First-principles data

Calculations on hexagonal Hf6PtAs2 (P-62m, #189) with r²SCAN yield a nearest neighbours (Hf–Pt) of 2.65 Å and a nearest neighbours (Hf–As) of 2.82 Å.
Calculations on monoclinic HfZrTiNi2Pd2As4 (Pm, #6) with r²SCAN yield a nearest neighbours (Ni–As) of 2.35 Å, a nearest neighbours (Pd–As) of 2.47 Å, a nearest neighbours (Zr–As) of 2.60 Å, a nearest neighbours (Ti–As) of 2.64 Å and a nearest neighbours (Hf–As) of 2.68 Å.
Calculations on tetragonal La2YSb2 (P4/mbm, #127) with r2SCAN+rVV10 yield a nearest neighbours (Y–Sb) of 3.19 Å and a nearest neighbours (La–Sb) of 3.21 Å.
Calculations on hexagonal BaGaSi (P-6m2, #187) with r²SCAN yield a nearest neighbours (Ga–Si) of 2.44 Å and a nearest neighbours (Ba–Ga) of 3.56 Å.
With r2SCAN+rVV10, we obtain for orthorhombic Ac3SiSe2 (Immm, #71) a nearest neighbours (Ac–Si) of 3.13 Å and a nearest neighbours (Ac–Se) of 3.18 Å.
Calculations on rhombohedral Sr3LaMn2Ti2O12 (R-3m, #166) with r2SCAN+U yield a nearest neighbours (Mn–O) of 1.94 Å, a nearest neighbours (Ti–O) of 1.95 Å, a nearest neighbours (La–O) of 2.70 Å and a nearest neighbours (Sr–O) of 2.72 Å.
Calculations on monoclinic CaAlNbO5 (C2/c, #15) with r²SCAN yield a nearest neighbours (Al–O) of 1.75 Å, a nearest neighbours (Nb–O) of 1.96 Å and a nearest neighbours (Ca–O) of 2.31 Å.
Calculations on tetragonal CaMnSn (P4/nmm, #129) with r²SCAN yield a nearest neighbours (Mn–Sn) of 2.81 Å and a nearest neighbours (Ca–Sn) of 3.27 Å.
Calculations on orthorhombic WCoNiRu (Pmmm, #47) with r²SCAN yield a nearest neighbours (Co–Ni) of 2.59 Å and a nearest neighbours (W–Ru) of 2.59 Å.
With r²SCAN, we obtain for Ba2PtAuZn (P21/m) a nearest neighbours (Pt–Zn) of 2.56 Å, a nearest neighbours (Au–Zn) of 2.65 Å and a nearest neighbours (Ba–Pt) of 3.18 Å.
Calculations on orthorhombic TlBi2CuS4 (Cmcm, #63) with r2SCAN+rVV10 yield a nearest neighbours (Cu–S) of 2.30 Å, a nearest neighbours (Bi–S) of 2.79 Å and a nearest neighbours (Tl–S) of 3.15 Å.
With r2SCAN+U, we obtain for cubic NaIn2CrF6 (Fm-3m, #225) a nearest neighbours (Cr–F) of 1.92 Å, a nearest neighbours (Na–F) of 2.28 Å and a nearest neighbours (In–F) of 2.98 Å.